[r2SCAN meta-GGA] hexagonal SiC (4H, P6₃mc) with 3.0×10²¹ Mn atoms/cm³ occupying 6.25% of the Si positions, r2SCAN cell dimensions of the dopant-free crystal, periodic neutral dopants, k site 4-fold coordinated by C, local point group 3m, spin-orbit effects excluded (remark: not checked against measurements; another form is close in energy, and other methods may prefer it): computed mean E − E_VBM of the second-lowest majority-spin Mn d level in the gap = 1.93 eV, computed bottom of the second-lowest majority-spin Mn d level in the gap (above the valence band edge) = 1.74 eV, computed top of the second-lowest majority-spin Mn d level in the gap (above the valence band edge) = 2.17 eV, fractional occupation of the second-lowest majority-channel Mn d level in the gap = 0.0 %, share on Mn of the second-lowest majority-spin Mn d level in the gap = 45 %